DFT results

[Pt(C2H8N2)2]2+ (solvent: water), square planar, singlet, ligand bound by 4 amine N; ligand, in any protonation state: ethylenediamine; ωB97M-V/SMD//B3LYP-D4 with no outer waters; E(HOMO) -9.624 eV; LUMO eigenvalue (state may have diffuse character) 0.651 eV; continuum solvation energy -787.6 kJ mol⁻¹; total dipole moment (COM origin) 0.00 D
[Mn(C2H4NO2)(OH)(H2O)3] (solvent: water), distorted octahedral, sextet, ligand bound by 1 amine N and 1 carboxyl O; ligand, in any protonation state: glycinate; ωB97M-V/SMD//B3LYP-D4 with no outer waters; E(HOMO) -8.323 eV; LUMO eigenvalue (state may have diffuse character) 0.579 eV; continuum solvation energy -237.2 kJ mol⁻¹; total dipole moment 15.73 D